Computed values

DFT (r2SCAN) predicts that Au2TiAl in P4/mmm has a reflectance (450 nm) of 53 %, a reflectance (550 nm) of 54 %, a reflectance (633 nm) of 51 % and a reflectance (650 nm) of 51 %.